Computed values

monoclinic Sn$_2$OF$_5$ in C2/m, no. 12 was studied in DFT-HSE06, where its calculated minimum vertical gap between the valence and conduction bands equals 3.94 eV.

orthorhombic Rb$_2$AuBi in Cmcm, no. 63 was studied in r2SCAN+rVV10, where its theoretical density equals 6.24 g/cc, its energy relative to competing phases equals -29 meV/atom and its cohesive energy (E$_{coh}$) equals 2.47 eV/atom.

tetragonal Cs$_2$HgAuF$_6$ in I4/mmm, no. 139 was studied in DFT-r2SCAN, where its maximum atomic magnetic moment μ$_{max}$ equals 0.54 μB, its net magnetization equals 0.00 T and its energy advantage of parallel spin alignment over the best alternative arrangement equals -5 meV per magnetic atom.

KPd2Sb2 in I4/mmm was studied in DFT-r2SCAN, where its E$_{form}$ equals -0.5 eV/atom.

Within r2SCAN+rVV10, monoclinic PdGeS$_3$ in C2/m, no. 12 is found to have a volume of 21 Å3/atom.

Within HSE06+D3, tetragonal CsAgCl$_3$ in I4/mmm, no. 139 is found to have a magnetic moment of 0.0 Bohr magnetons per atom.

orthorhombic FeTa$_4$Te$_4$ in Cccm, no. 66 was studied in r2SCAN+rVV10, where its magnetic moment equals 0.0 Bohr magnetons per atom.

monoclinic NaNb(AsO$_4$)$_2$ in C2/m, no. 12 was studied in r2SCAN+rVV10, where its K$_0$ equals 46 GPa.